Q: What does r2SCAN meta-GGA give for a film of crystalline PdRu on amorphous HfSiO4 (remark: a learned potential made the glass)?
A: The vacuum WF of the gate electrode with the dielectric removed is 5.055 eV and the unrelaxed work of separation is 0.843 J m-2.

Q: What does r²SCAN with HSE06 band edges give for a VPt3/6H-SiC (000-1) Schottky junction (remark: this method failed its lab check)?
A: The Ec − EF at the interface is 0.91 eV and the EF − Ev at the interface is 2.00 eV.

Task: estimate the r2SCAN meta-GGA result for a film of largely disordered OsPb on amorphous Al2O3 (remark: a learned potential made the glass).
Answer: vacuum WF of the gate electrode with the dielectric removed 3.975 eV and unrelaxed work of separation 0.470 J m-2

Task: estimate the r2SCAN meta-GGA result for H as an interstitial at the interface of C49-TiSi2(010) on Si(001) (1.69×10¹⁴ per cm²) (remark: another sort of site lies lower; the contact is strongly strained; an idealized interface; this method failed its lab check).
Answer: dopant segregation energy (interface minus Si bulk) -1.54 eV, interface segregation energy relative to bulk C49-TiSi2 -0.93 eV and partition energy, bulk C49-TiSi2 minus bulk Si -0.61 eV

Task: estimate the r²SCAN with HSE06 band edges result for a LaZn4/GaN (0001) Schottky junction (remark: this method failed its lab check).
Answer: Ec − EF at the interface 1.28 eV and EF − Ev at the interface 1.87 eV

Q: What does r²SCAN+rVV10 give for a P4/mmm MnGa (101)/R3m MoS2 (0001) junction (remark: this method failed a lab check: work of separation)?
A: The work per unit area to separate the interface into two free surfaces is 0.54 J m-2.

Task: estimate the HSE06 hybrid DFT result for the I-42d MgSiAs2 (001)/Fd-3m Ge (100) heterojunction, fit 2 (remark: this method missed its lab check).
Answer: VBM of MgSiAs2 relative to Ge -1.05 eV and CBM of MgSiAs2 relative to Ge -0.01 eV

Q: What does r²SCAN+rVV10 give for Pm-3m TiTc(110) on Pnma SrRuO3(100)?
A: The work per unit area to separate the interface into two free surfaces is 3.55 J m-2, the minimum atom–atom distance between film and substrate is 1.93 Å and the contact potential Vc is -0.42 eV.

Task: estimate the r²SCAN+rVV10 with HSE06 band edges result for a film of P-6m2 MoP (10-11) on Cmce LaOS (111) (remark: this method failed a lab check: a barrier's change between two metals on one substrate).
Answer: Ec − EF at the interface 2.13 eV and EF − Ev at the interface 0.38 eV

Q: What does r²SCAN+rVV10 with HSE06 band edges give for P-43m Cu3NbSe4(100) on P4/nmm LaSF(001)?
A: The VBM of Cu3NbSe4 relative to LaSF is 1.13 eV and the CBM of Cu3NbSe4 relative to LaSF is 0.93 eV.

Task: estimate the r²SCAN+rVV10 with HSE06 band edges result for Fddd RuAl2(001) on F-43m BP(110).
Answer: VBM of RuAl2 relative to BP 1.09 eV and CBM of RuAl2 relative to BP -0.26 eV

Q: What does r²SCAN+rVV10 give for P213 CoSi(100) on P63mc CdS(11-20) (remark: this method failed a lab check: work of separation)?
A: The work per unit area to separate the interface into two free surfaces is 1.09 J m-2.